DFT results

LDA gives polar orthorhombic Hf₀.₅Zr₀.₅O₂ with Sn substituting for 6.25% of the cations ((001) film, in-plane biaxial strain +2%, a single quasi-random Hf₁₅Zr₁₅Sn₂O₆₄ configuration) (remark: not checked against measurements) a mean static k value at fixed strain of 24.8, a static relative permittivity ε_r along the film normal at constant strain of 25.6, a direction-averaged optical permittivity of 5.32, a long-axis (a) static dielectric constant, strain-clamped of 20.9, an ε_22^S (static) of 28.0 and a clamped static relative permittivity along the polar axis c of 25.6.
PBEsol gives HfO₂, tetragonal, S.G. P42/nmc, 6.25% of cation sites occupied by Ti (in-plane lattice fixed to the polar phase's (111) plane at -2% biaxial strain, most stable orientation of this phase, one Hf₃₀Ti₂O₆₄ special quasirandom structure) (remark: the same calculation in r2SCAN+rVV10 missed its lab check; the tetragonal cell is distorted, and is tetragonal only on average) a mean static k value at fixed strain of 24.4, a static relative permittivity perpendicular to the film plane, strain held fixed, 4-fold axis inclined about 55° to the normal of 18.2, a smallest principal value of ε_r^S (static) of 16.7, an ε_2^S (static, ε_1^S ≤ ε_2^S ≤ ε_3^S, principal values) of 21.2 and a largest eigenvalue of the static dielectric tensor at fixed strain of 35.5.
LDA gives C-doped monoclinic HfO₂ (P21/c) with 12.5% of cation sites substituted (0 GPa, Hf₂₈C₄O₆₄ quasirandom supercell, single configuration) a mean static k value at fixed strain of 15.9, a smallest principal value of ε_r^S (static) of 14.1, an ε_2^S (static, ε_1^S ≤ ε_2^S ≤ ε_3^S, principal values) of 16.1 and a largest eigenvalue of the static dielectric tensor at fixed strain of 17.6.
r²SCAN+rVV10 gives polar orthorhombic (Pca21) ZrO2 with La on 6.25% of the cation sites and compensating vacancies on 1.56% of the O sites ((001) film at -2% biaxial strain, one quasi-random Zr30La2O63 cell) (remark: not checked against measurements) a mean static k value at fixed strain of 26.0, a static relative permittivity ε_r along the film normal at constant strain of 32.2, a direction-averaged optical permittivity of 5.03, a long-axis (a) static dielectric constant, strain-clamped of 21.0, an ε_22^S (static) of 24.8 and a clamped static relative permittivity along the polar axis c of 32.2.
r²SCAN+rVV10 gives Ba-doped monoclinic ZrO₂ (P21/c) with Ba on 3.12% of cation sites and charge-compensating vacancies on 1.56% of O sites (in-plane lattice fixed to the polar phase's (001) plane at -3% biaxial strain, most stable orientation of this phase, one Zr₃₁BaO₆₃ special quasirandom structure) (remark: not checked against measurements) a mean static k value at fixed strain of 18.9, a static κ normal to the film at fixed strain, long axis out-of-plane, 2-fold axis in-plane of 16.8, a direction-averaged optical permittivity of 4.92, a smallest principal value of ε_r^S (static) of 16.4, an ε_2^S (static, ε_1^S ≤ ε_2^S ≤ ε_3^S, principal values) of 19.8 and a largest eigenvalue of the static dielectric tensor at fixed strain of 20.6.
PBEsol predicts that polar orthorhombic (Pca21) Hf0.5Zr0.5O2 with Sm on 12.5% of the cation sites and compensating vacancies on 3.12% of the O sites (stress-free, one quasi-random Hf14Zr14Sm4O62 cell) (remark: the polar phase is strongly distorted) has a mean static k value at fixed strain of 29.4, a long-axis (a) static dielectric constant, strain-clamped of 23.5, an ε_22^S (static) of 30.3 and a clamped static relative permittivity along the polar axis c of 34.5.
LDA predicts that polar orthorhombic (Pca21) HfO2 with Ce on 6.25% of the cation sites ((001) film at +1% biaxial strain, one quasi-random Hf30Ce2O64 cell) (remark: not checked against measurements) has a mean static k value at fixed strain of 23.3, a static relative permittivity ε_r along the film normal at constant strain of 23.2, a direction-averaged optical permittivity of 5.34, a long-axis (a) static dielectric constant, strain-clamped of 20.8, an ε_22^S (static) of 25.9 and a clamped static relative permittivity along the polar axis c of 23.2.
r²SCAN predicts that the tetragonal P42/nmc phase of Hf₀.₇₅Zr₀.₂₅O₂ with 6.25% of the O sublattice left vacant without charge compensation (0 GPa, Hf₂₄Zr₈O₆₀ quasirandom supercell, single configuration) (remark: the same calculation in r2SCAN+rVV10 missed its lab check; the tetragonal cell is distorted, and is tetragonal only on average; the cell is held, and may deform if free; linear only in small fields; functionals disagree widely) has a mean static k value at fixed strain of 50.4, a smallest principal value of ε_r^S (static) of 19.3, an ε_2^S (static, ε_1^S ≤ ε_2^S ≤ ε_3^S, principal values) of 53.0 and a largest eigenvalue of the static dielectric tensor at fixed strain of 78.8.
LDA predicts that a rutile TiO₂ supercell (8 formula units) with 1 Hf substituting for Ti (monodomain P1 film, (101) orientation, epitaxially clamped to SnO₂, axes of the rutile aristotype, constant-strain response at 0 K) (remark: the same calculation in r2SCAN+rVV10 missed its lab check; for one orientation of the dopants; the cell is polar, so this may be a frozen ferroelectric's response; undoped rutile TiO2 comes out much too soft) has an isotropic average of the static dielectric tensor of 125, a static dielectric constant ε_s normal to the film plane of 131, a static relative permittivity along the a axis of 97.2, a static relative permittivity along the b axis of 98.3 and a static permittivity ε_c of 178.
PBEsol gives polar orthorhombic (Pca21) Hf0.5Zr0.5O2 with La on 12.5% of the cation sites, Ge on 6.25% of the cation sites and compensating vacancies on 3.12% of the O sites (stress-free, one quasi-random Hf13Zr13La4Ge2O62 cell) a mean static k value at fixed strain of 25.5, a long-axis (a) static dielectric constant, strain-clamped of 23.4, an ε_22^S (static) of 26.8 and a clamped static relative permittivity along the polar axis c of 26.4.
PBEsol predicts that P21/c HfO₂ co-doped with 3.12% Al on the cation sublattice and 1.56% F on the anion sublattice (0 GPa, Hf₃₁AlO₆₃F quasirandom supercell, single configuration) has a mean static k value at fixed strain of 18.0, a smallest principal value of ε_r^S (static) of 14.9, an ε_2^S (static, ε_1^S ≤ ε_2^S ≤ ε_3^S, principal values) of 18.8 and a largest eigenvalue of the static dielectric tensor at fixed strain of 20.3.
r²SCAN+rVV10 gives ZrO₂ in the polar orthorhombic Pca2_1 phase ((011) film, 0% epitaxial strain) (remark: not checked against measurements) a mean static k value at fixed strain of 25.0, a static relative permittivity ε_r along the film normal at constant strain of 26.8, a direction-averaged optical permittivity of 5.06, a long-axis (a) static dielectric constant, strain-clamped of 21.4, an ε_22^S (static) of 26.9 and a clamped static relative permittivity along the polar axis c of 26.7.
r²SCAN predicts that Cd-doped monoclinic HfO₂ (P21/c) with Cd on 6.25% of cation sites and charge-compensating vacancies on 3.12% of O sites (0 GPa, Hf₃₀Cd₂O₆₂ quasirandom supercell, single configuration) has a mean static k value at fixed strain of 17.4, a smallest principal value of ε_r^S (static) of 14.9, an ε_2^S (static, ε_1^S ≤ ε_2^S ≤ ε_3^S, principal values) of 18.1 and a largest eigenvalue of the static dielectric tensor at fixed strain of 19.2.
r²SCAN+rVV10 with PBEsol's Born charges and ε∞ gives anatase TiO2 with 1 Pb for Ti and 1 O vacancy in 8 formula units (lowest arrangement found, stress-free, space group Cm, the ideal anatase cell's axes a ≤ b, single domain at 0 K and fixed strain) (remark: this method missed its lab check; the anatase cell is partly reconstructed; the cell is polar, so this may be a frozen ferroelectric's response) an isotropic average of the static dielectric tensor of 31.5, a static relative permittivity along the a axis of 40.4, a static relative permittivity along the b axis of 29.9 and a static permittivity ε_c of 24.3.
r²SCAN+rVV10 predicts that polar o-ZrO₂ with 6.25% of the cations replaced by Y and 1.56% of the O sites left vacant as compensation ((111) film, in-plane biaxial strain 0%, a single quasi-random Zr₃₀Y₂O₆₃ configuration) (remark: not checked against measurements) has a mean static k value at fixed strain of 25.3, a static relative permittivity ε_r along the film normal at constant strain of 25.1, a direction-averaged optical permittivity of 4.97, a long-axis (a) static dielectric constant, strain-clamped of 21.2, an ε_22^S (static) of 26.4 and a clamped static relative permittivity along the polar axis c of 28.3.
r²SCAN+rVV10 with PBEsol's Born charges and ε∞ gives rock-salt MgO with 2 Be for Mg in 16 formula units (one quasi-random cell, (111) film at -2% biaxial strain, space group P1, pseudocubic axes a ≤ b ≤ c, single domain at 0 K and fixed strain) (remark: this method missed its lab check; r2SCAN+rVV10 misses the rise in permittivity seen in real (Be,Mg)O films) an isotropic average of the static dielectric tensor of 9.49, a static dielectric constant ε_s normal to the film plane of 9.21, a static relative permittivity along the a axis of 9.17, a static relative permittivity along the b axis of 9.32 and a static permittivity ε_c of 9.97.